| Crystal | Method | N-H distance in the transition state (breaking bond) [Å] | N-H distance in the transition state (forming bond) [Å] | Magnitude of the transition state's imaginary frequency (rigid slab) [cm-1] | Net Bader charge on the adsorbate in the transition state [e] | Zero-point correction to the forward barrier [eV] |
|---|---|---|---|---|---|---|
| reaction Hf(N(CH3)2)4(NH2)* → Hf(HN(CH3)2)(N(CH3)2)3(NH)* on Hf/N-terminated HfN(100) | rev-vdW-DF2 | 1.31 | 1.40 | 1348 | -1.18 | -0.12 |